According to r2SCAN, the (10-10) trigonal PbAl$_2$ZrO$_6$ surface [No. 164] (11.9 Å thick) has a surface energy of -0.3 J/m2.
At the r2SCAN level, the (100) monoclinic CrAs$_2$ surface [No. 12] (7.6 Å thick) (remark: doubtful: it includes the strain energy of another functional's geometry) shows a surface energy of 0.7 J/m2.
At the HSE06 level, the (100) monoclinic ordered InCl$_{0.6}$I$_{0.4}$ surface [No. 12] (12.7 Å thick) shows a surface energy of 0.0 J/m2.
According to r2SCAN, the (110) cubic ordered SrMg$_{0.5}$Zn$_{0.5}$ surface [No. 225] (5.6 Å thick) has a surface energy of 0.5 J/m2.
At the r2SCAN+D4 level, the (110) orthorhombic CsO surface [No. 64] (15.9 Å thick) shows a surface energy of 0.3 J/m2.
At the r2SCAN level, the (11-20) rhombohedral B$_5$P$_2$AsSb$_2$ surface [No. 160] (5.2 Å thick) shows a surface energy of 1.3 J/m2.
At the PET-OMAD-S (machine-learned potential) level, the (110) tetragonal MgPt$_8$ surface [No. 139] (11.7 Å thick) shows a surface energy of 2.0 J/m2.
According to r2SCAN, the (100) monoclinic Cd$_2$SnO$_4$ surface [No. 12] (10.0 Å thick) has a surface energy of 0.7 J/m2.
At the r2SCAN level, the (110) orthorhombic GaVO$_4$ surface [No. 63] (4.6 Å thick) shows a surface energy of 0.8 J/m2.
According to PBEsol, HoNi₂Ge₂(100) [I4/mmm] (4.0 Å film) (remark: not the ground state) has a surface energy of 1.5 J/m2.
At the r2SCAN+D3(BJ) level, the (010) surface of Al2AsSb [Pmc21] (21.7 Å film) (remark: doubtful: it includes the strain energy of another functional's geometry) shows a surface energy of 0.8 J/m2.
According to r2SCAN+SOC, the (100) tetragonal TaMo surface [No. 129] (6.4 Å thick) (remark: doubtful: it includes the strain energy of another functional's geometry) has a surface energy of 3.5 J/m2.
According to HSE06, the (100) monoclinic Nb$_2$S surface [No. 12] (13.6 Å thick) (remark: doubtful: it includes the strain energy of another functional's geometry) has a surface energy of 1.1 J/m2.
At the LDA level, the (110) orthorhombic Rb$_2$PbO$_3$ surface [No. 62] (7.9 Å thick) (remark: doubtful: it includes the strain energy of another functional's geometry) shows a surface energy of 0.5 J/m2.
According to WC, the (11-20) rhombohedral AgCl surface [No. 160] (4.2 Å thick) (remark: doubtful: it includes the strain energy of another functional's geometry) has a surface energy of 0.1 J/m2.
According to EAM (force field), the (010) surface of Ta3Mo [P21/m] (6.9 Å film) has a surface energy of 2.1 J/m2.
According to PBEsol, the (110) tetragonal Co$_3$Pt$_2$Al surface [No. 123] (7.6 Å thick) has a surface energy of 2.4 J/m2.
According to MACE-MPA-0 (machine-learned potential), the (100) tetragonal PtNi$_4$Cu$_4$ surface [No. 139] (3.8 Å thick) has a surface energy of 1.9 J/m2.
According to PBEsol, the (100) surface of CrP [I41md] (9.0 Å film) (remark: doubtful) has a surface energy of 2.6 J/m2.
At the EAM (force field) level, the (10-11) rhombohedral W$_6$Ag surface [No. 148] (7.8 Å thick) shows a surface energy of 2.7 J/m2.
At the PBEsol level, the (001) cubic V$_4$GaSe$_8$ surface (10.0 Å thick) shows a surface energy of 0.4 J/m2.
According to EAM (force field), the (11-20) surface of Co2AgAl4 [R3m] (7.0 Å film) has a surface energy of 1.3 J/m2.
At the PBEsol level, the (11-20) rhombohedral Y$_2$PtTe surface [No. 166] (4.1 Å thick) shows a surface energy of 1.0 J/m2.
According to PET-MAD-S 1.6 (machine-learned potential), the (0001) hexagonal Pd$_3$Cu surface [No. 194] (8.9 Å thick) has a surface energy of 1.6 J/m2.
According to r2SCAN, the (010) monoclinic Ti$_2$TaMo$_6$ surface [No. 12] (6.6 Å thick) has a surface energy of 3.0 J/m2.
At the PBEsol level, the (0001) rhombohedral TaRh$_3$ surface [No. 166] (17.7 Å thick) shows a surface energy of 2.7 J/m2.
At the MACE-MPA-0 (machine-learned potential) level, the (100) monoclinic Mo$_2$Sb$_3$ surface [No. 12] (11.8 Å thick) shows a surface energy of 0.6 J/m2.
According to r2SCAN, the (010) orthorhombic SrZnSb$_2$ surface [No. 62] (10.9 Å thick) has a surface energy of 0.7 J/m2.
According to PET-OMat-S (machine-learned potential), the (100) monoclinic Sc$_5$Co surface [No. 12] (20.3 Å thick) has a surface energy of 0.8 J/m2.
At the HSE06 level, the (100) surface of AgCuAl2Se4 [I-42m] (11.2 Å film) shows a surface energy of 0.9 J/m2.
According to r2SCAN, the (100) monoclinic Hf$_2$Nb$_3$TiC$_6$ surface [No. 12] (4.8 Å thick) has a surface energy of 3.7 J/m2.
According to PBEsol, the (010) orthorhombic Ti$_6$VRh$_5$ surface [No. 65] (12.9 Å thick) has a surface energy of 2.1 J/m2.